Computed values

Q: What does DFT-r2SCAN give for AcAg2O4 in C2/c?
A: The electron density of states mass is 3.4 m_e, the effective density of conduction states at 300 K is 1.6e+20 per cm³, the distance to the next conduction band of its spin is 0.13 eV, the hole mass is 14 m_e, the hole density of states mass is 14 m_e and the effective density of valence states at 300 K is 1.4e+21 per cm³.

Q: What does r2SCAN+rVV10 give for CsCa2Cl5 in Immm?
A: The electron density of states mass is 0.79 m_e, the effective density of conduction states at 300 K is 1.8e+19 per cm³, the distance to the next conduction band is 0.60 eV, the hole mass is 8.8 m_e, the hole density of states mass is 10 m_e and the effective density of valence states at 300 K is 8.2e+20 per cm³.

Q: What does DFT-r2SCAN give for tetragonal KTcF8 in #129?
A: The electron density of states mass is 15 m_e, the effective density of conduction states at 300 K is 1.4e+21 per cm³, the distance to the next conduction band is 0.00 eV, the hole mass is 17 m_e, the hole density of states mass is 14 m_e and the effective density of valence states at 300 K is 1.3e+21 per cm³.

Q: What does DFT-r2SCAN give for orthorhombic Li2SrAsH in #63?
A: The electron density of states mass is 1.4 m_e, the effective density of conduction states at 300 K is 4.1e+19 per cm³, the distance to the next conduction band is 0.69 eV, the hole mass is 0.54 m_e, the hole density of states mass is 1.1 m_e and the effective density of valence states at 300 K is 3e+19 per cm³.

Q: What does DFT-r2SCAN give for orthorhombic LuGaO3?
A: The electron density of states mass is 0.40 m_e, the effective density of conduction states at 300 K is 6.3e+18 per cm³, the distance to the next conduction band is 2.15 eV, the hole mass is 7.4 m_e, the hole density of states mass is 11 m_e and the effective density of valence states at 300 K is 9.8e+20 per cm³.

Task: estimate the r2SCAN+rVV10 result for orthorhombic Sr3SbAs in #59.
Answer: electron density of states mass 0.56 m_e, effective density of conduction states at 300 K 1.1e+19 per cm³, distance to the next conduction band 0.32 eV, hole mass 0.88 m_e, hole density of states mass 1.6 m_e and effective density of valence states at 300 K 5.2e+19 per cm³

Task: estimate the DFT-r2SCAN result for tetragonal NaZn2BO4 in #121.
Answer: electron density of states mass 0.36 m_e, effective density of conduction states at 300 K 5.4e+18 per cm³, distance to the next conduction band 4.56 eV, hole mass 1.9 m_e, hole density of states mass 3.2 m_e and effective density of valence states at 300 K 1.4e+20 per cm³

Task: estimate the r2SCAN+U+rVV10 result for triclinic C2H6KO10P2V2 in #2.
Answer: electron density of states mass 10 m_e, effective density of conduction states at 300 K 8e+20 per cm³, distance to the next conduction band of its spin 0.02 eV, distance to the conduction bottom of the other spin 0.10 eV, hole mass 47 m_e and hole density of states mass 11 m_e

Q: What does DFT-r2SCAN give for Ca3Ce2ZrN6 in C2/m?
A: The electron density of states mass is 9.0 m_e, the effective density of conduction states at 300 K is 6.7e+20 per cm³, the distance to the next conduction band is 0.00 eV, the hole mass is 1.4 m_e, the hole density of states mass is 3.5 m_e and the effective density of valence states at 300 K is 1.7e+20 per cm³.

Q: What does r2SCAN+rVV10 give for trigonal SrTmInBr6 in #163?
A: The electron density of states mass is 2.5 m_e, the effective density of conduction states at 300 K is 9.9e+19 per cm³, the distance to the next conduction band is 0.07 eV, the hole mass is 0.76 m_e, the hole density of states mass is 0.72 m_e and the effective density of valence states at 300 K is 1.5e+19 per cm³.

Task: estimate the r2SCAN+rVV10 result for triclinic CsUH2Cl8 in #2.
Answer: electron density of states mass 8.0 m_e, effective density of conduction states at 300 K 5.7e+20 per cm³, distance to the next conduction band of its spin 0.01 eV, distance to the conduction bottom of the other spin 0.26 eV, hole density of states mass 22 m_e and effective density of valence states at 300 K 2.7e+21 per cm³

Task: estimate the r2SCAN+rVV10 result for monoclinic C12H10Br2O6 in #14.
Answer: electron density of states mass 5.8 m_e, effective density of conduction states at 300 K 3.5e+20 per cm³, distance to the next conduction band 0.00 eV, hole mass 5.3 m_e, hole density of states mass 6.9 m_e and effective density of valence states at 300 K 4.5e+20 per cm³